First-principles data

| Crystal | Space group | Theory | Result |
|---|---|---|---|
| Ir₇Ga | Fm-3m, #225 | HSE06 | Poisson's ratio (Voigt–Reuss–Hill average) 0.251 |
| YbPt3 | Pm-3m | PBEsol | Poisson's ratio (Voigt–Reuss–Hill average) 0.323; aggregate compressional wave velocity V_P 3.941 km/s; transverse elastic wave velocity in the polycrystal 2.014 km/s; θ_D from elastic constants 264.1 K |
| Ag₃VSe₄ | P-43m, #215 | SevenNet-l3i5 (machine-learned potential) | Poisson's ratio (Voigt–Reuss–Hill average) 0.381; aggregate compressional wave velocity V_P 2.207 km/s; transverse elastic wave velocity in the polycrystal 0.966 km/s; θ_D from elastic constants 103.6 K |
| LiCu₃ZrSe₄ | P-43m, #215 | SevenNet-0 (machine-learned potential) | Poisson's ratio (Voigt–Reuss–Hill average) 0.347; aggregate compressional wave velocity V_P 3.572 km/s; transverse elastic wave velocity in the polycrystal 1.729 km/s; θ_D from elastic constants 205.6 K |
| Co₂PtNi₉ | P-3m1, #164 | r²SCAN | Poisson's ratio (Voigt–Reuss–Hill average) 0.295; aggregate compressional wave velocity V_P 5.772 km/s; transverse elastic wave velocity in the polycrystal 3.111 km/s; θ_D from elastic constants 463.7 K |
| rock salt magnesium telluride | - | r²SCAN | Poisson's ratio (Voigt–Reuss–Hill average) 0.223; aggregate compressional wave velocity V_P 4.462 km/s; transverse elastic wave velocity in the polycrystal 2.663 km/s; θ_D from elastic constants 295.1 K |
| Fe₂CoNi₅ | Cmmm, #65 | r²SCAN | Poisson's ratio (Voigt–Reuss–Hill average) 0.281; aggregate compressional wave velocity V_P 6.346 km/s; transverse elastic wave velocity in the polycrystal 3.504 km/s; θ_D from elastic constants 525.0 K |
| Zr₂ScIr₆Co₃ | C2/m, #12 | PBEsol | Poisson's ratio (Voigt–Reuss–Hill average) 0.286; aggregate compressional wave velocity V_P 5.286 km/s; transverse elastic wave velocity in the polycrystal 2.894 km/s; θ_D from elastic constants 396.5 K |
| Sc₄Ge₃ | I-43d, #220 | HISS | Poisson's ratio (Voigt–Reuss–Hill average) 0.229 |
| Ir₄Co₆NiPtAl₄ | Fmmm, #69 | PBEsol | Poisson's ratio (Voigt–Reuss–Hill average) 0.319; aggregate compressional wave velocity V_P 5.245 km/s; transverse elastic wave velocity in the polycrystal 2.704 km/s; θ_D from elastic constants 389.7 K |
| L12 Pt₃Pb | Pm-3m, #221 | PBEsol | Poisson's ratio (Voigt–Reuss–Hill average) 0.382; aggregate compressional wave velocity V_P 3.749 km/s; transverse elastic wave velocity in the polycrystal 1.641 km/s; θ_D from elastic constants 215.3 K |
| Ti₂CrMnO₈ | Cm, #8 | r²SCAN | Poisson's ratio (Voigt–Reuss–Hill average) 0.326; aggregate compressional wave velocity V_P 8.573 km/s; transverse elastic wave velocity in the polycrystal 4.358 km/s; θ_D from elastic constants 647.0 K |
| In6Al2PtO8 | Fm-3m | SevenNet-l3i5 (machine-learned potential) | Poisson's ratio (Voigt–Reuss–Hill average) 0.373; aggregate compressional wave velocity V_P 5.025 km/s; transverse elastic wave velocity in the polycrystal 2.258 km/s; θ_D from elastic constants 306.6 K |
| CuFeCoSn₂ | Pmma, #51 | PBEsol | Poisson's ratio (Voigt–Reuss–Hill average) 0.283; aggregate compressional wave velocity V_P 4.991 km/s; transverse elastic wave velocity in the polycrystal 2.746 km/s; θ_D from elastic constants 369.1 K |
| polonium (Po) | Pm-3m, #221 | r²SCAN | Poisson's ratio (Voigt–Reuss–Hill average) 0.397 |
| Y₆In₂NO | Fm-3m, #225 | HISS | Poisson's ratio (Voigt–Reuss–Hill average) 0.207 |